{"compound": "LaAlGe2", "space_group": "P-3m1", "method": "PET-MAD-S 1.6 (machine-learned potential)", "C44 [GPa]": 38.93, "Hill-averaged Poisson ratio": 0.286, "longitudinal sound velocity vl (polycrystalline) [km/s]": 4.350, "transverse acoustic velocity vT in polycrystalline form [km/s]": 2.380, "θD from elastic constants [K]": 278.3}
{"compound": "LiCo2Si", "space_group": "Fm-3m", "method": "SCAN", "average volume per atom [Å³ per atom]": 9.8}
{"compound": "Li5PO", "space_group": "P4/mmm", "method": "r2SCAN meta-GGA", "ΔEf [eV per atom]": -1.13}
{"compound": "In6N3PAs2", "space_group": "P31m", "system": "at 6 GPa", "method": "r2SCAN meta-GGA", "lowest Γ-point phonon frequency excluding acoustic modes (imaginary reported as negative) [cm-1]": 45.83}
{"compound": "AgMgCuSe2", "space_group": "P2/c", "method": "DFT (PBEsol)", "average volume per atom [Å³ per atom]": 21.2}
{"compound": "ScHf4", "space_group": "I4/m", "method": "DFT (PBEsol)", "bulk elastic modulus [GPa]": 96}
{"compound": "Pd5Ge", "space_group": "C2/m", "method": "DFT (PBEsol)", "ΔEf [eV per atom]": -0.30}
{"compound": "HfCrPt4", "space_group": "Pmmm", "method": "DFT (PBEsol)", "remark": "not the ground state", "lowest Γ-point phonon frequency excluding acoustic modes (imaginary reported as negative) [cm-1]": 60.12}
{"compound": "Al3PAs2", "space_group": "Imm2", "method": "GFN1-xTB (tight binding)", "average volume per atom [Å³ per atom]": 21.5}
{"compound": "TiRh2Ga", "space_group": "P4/mmm", "method": "DFT (PBEsol)", "bulk elastic modulus [GPa]": 212}
{"compound": "Pb6CdS7", "space_group": "I4/mmm", "method": "HSE06 hybrid DFT", "calculated energy gap [eV]": 1.21}
{"compound": "Sc2InYN4", "space_group": "P2/m", "method": "DFT (PBEsol)", "conduction-band effective mass [m_0]": 0.27}
{"compound": "In4NP2Bi", "space_group": "P3m1", "method": "DFT (PBEsol)", "C44 [GPa]": 11.76, "Hill-averaged Poisson ratio": 0.370, "longitudinal sound velocity vl (polycrystalline) [km/s]": 3.664, "transverse acoustic velocity vT in polycrystalline form [km/s]": 1.662, "θD from elastic constants [K]": 190.2}
{"compound": "cubic perovskite SrFeO3", "space_group": "Pm-3m", "system": "+4.5% uniaxial strain along [001], other dimensions held", "method": "DFT (PBEsol)", "lowest Γ-point phonon frequency excluding acoustic modes (imaginary reported as negative) [cm-1]": 135.1}
{"compound": "Cd6STe5", "space_group": "C222", "method": "r²SCAN+rVV10", "conduction-band effective mass [m_0]": 0.10}
{"compound": "Fe5Pt", "space_group": "Cmmm", "method": "DFT (PBEsol)", "lattice parameter a [Å]": 4.065, "unit-cell edge length b [Å]": 8.758, "cell parameter along the c axis [Å]": 4.064, "mass density [g cm⁻³]": 10.89, "mean NN distance [Å]": 2.471}